Computed values

PBEsol gives a Hg atom occupying a Ga lattice site in tetragonal Ag2GaAlSe4 in I-4, no. 82 (1 out of 4) a ΔE_sub of 1.7 eV.
PBE predicts that a Zn atom occupying an Au lattice site in tetragonal W2AuAl5 in P4/mmm, no. 123 (1 out of 4) has a ΔE_sub of -0.9 eV.
vdW-DF-cx predicts that La substituting for Ba in BaZnOS in Cmcm (1 in 8) (remark: doubtful: it includes the strain energy of another functional's geometry) has a ΔE_sub of 0.9 eV.
WC gives a Te atom occupying an As lattice site in orthorhombic B3P2As in Imm2, no. 44 (1 out of 5) (remark: doubtful: it includes the strain energy of another functional's geometry) a ΔE_sub of 2.4 eV.
r2SCAN predicts that a N atom occupying a C lattice site in 211 MAX phase V2AlC (1 out of 8) has a ΔE_sub of -1.2 eV.
PW91 predicts that a Ge atom occupying an In lattice site (site 2 of 2) in trigonal In2GaP3 in P3m1, no. 156 (1 out of 8) (remark: doubtful: it includes the strain energy of another functional's geometry) has a ΔE_sub of 1.0 eV.
LDA gives a Br atom occupying a S lattice site in hexagonal WMoS2Te2 in P-6m2, no. 187 (-1.6% biaxial strain in the (0001) plane (indexed on the ordered cell), 1 in 8) (remark: doubtful: it includes the strain energy of another functional's geometry) a ΔE_sub of 0.9 eV.
PBEsol predicts that a Ta atom occupying a W lattice site in trigonal WMoSe3Te in P3m1, no. 156 (1 out of 4) (remark: doubtful: it includes the strain energy of another functional's geometry) has a ΔE_sub of -0.5 eV.